Computed values

Formula, Symmetry, Case, Functional, Remark, Result
Co4MoTa5, "P4/mmm, no. 123", -, EAM (force field), -, volume per atom 15 Å^3/atom
FeMoO6Pb2, "P4/mmm, no. 123", -, HSE06, doubtful, net magnetic moment μ 0.4 μ_B/atom
Ag4MgTi, "Cmmm, no. 65", -1.5% uniaxial deformation along [100], HSE06, -, "electronic density of states near the Fermi level (within about 0.2 eV) 0.310 states/eV per atom; strain-induced change in total energy 2.043 meV/atom; uniaxial stress (+ tensile, − compressive) -2.507 GPa"
ordered Sr2Ta0.5Nb0.5NO3, "Amm2, no. 38", -, PBEsol, -, E_f -2.6 eV per atom
Fe3Ni2Pd3Pt2, "Pm, no. 6", -, optB88-vdW, -, electronic density of states near the Fermi level (within about 0.2 eV) 0.968 states/eV per atom; spin polarization near the Fermi level -55.70 %; maximum local spin moment 2.914 μB
RbBe4As3, P4/mmm, -, PBEsol, -, computed lowest direct bandgap 0.741 eV
Mg3S2Te, "Immm, no. 71", -, LDA, -, volume per atom 20 Å^3/atom
TiRhCoCd, F-43m, -, PBEsol, -, volume per atom 14 Å^3/atom